trigonal W3CrMn8 in P3m1 / r²SCAN / density 12.16 g/cm³ / mean distance to the nearest neighbour 2.413 Å / lattice constant a 4.643 Å / lattice constant c 7.628 Å / mean distance from the Cr site to its 16 nearest neighbours 2.741 Å
orthorhombic LaMn2Sn2N in Cmmm / GGA-PBEsol / density 7.900 g/cm³ / mean distance to the nearest neighbour 2.436 Å / lattice constant a 5.741 Å / lattice constant b 5.782 Å / lattice constant c 6.335 Å / mean distance from the Sn site to its 5 nearest neighbours 2.712 Å
hexagonal Mo2Ir3Ni3 in P-6m2 / r²SCAN / density 14.80 g/cm³ / mean distance to the nearest neighbour 2.615 Å / lattice constant a 5.382 Å / lattice constant c 4.227 Å / mean distance from the Ir site to its 12 nearest neighbours 2.661 Å
SnCd3STe3 in P3m1 / HSE06 / density 5.309 g/cm³ / mean distance to the nearest neighbour 2.770 Å / lattice constant a 4.721 Å / lattice constant c 14.11 Å / mean distance from the Sn site to its 4 nearest neighbours 2.799 Å
hexagonal Mo2Si in P-62m / r²SCAN / density 8.352 g/cm³ / mean distance to the nearest neighbour 2.532 Å / lattice constant a 6.894 Å / lattice constant c 3.188 Å / mean distance from the Mo site to its first shell of neighbours 2.758 Å
orthorhombic Mo3Pt5 in Pmm2 / r²SCAN / density 17.11 g/cm³ / mean distance to the nearest neighbour 2.664 Å / lattice constant a 3.948 Å / lattice constant b 5.500 Å / lattice constant c 5.645 Å / mean distance from the Pt site to its 12 nearest neighbours 2.797 Å
monoclinic B7AlAs2Sb6 in Pm / r²SCAN / density 5.573 g/cm³ / mean distance to the nearest neighbour 2.228 Å / lattice constant a 7.492 Å / lattice constant b 3.708 Å / lattice constant c 10.54 Å / β of the conventional cell 90.13 °
rhombohedral Mg3Hg2STe4 in R3m / GGA-PBEsol / density 5.344 g/cm³ / mean distance to the nearest neighbour 2.711 Å / lattice constant a 4.474 Å / lattice constant c 54.65 Å / mean distance from the Mg site to its 4 nearest neighbours 2.733 Å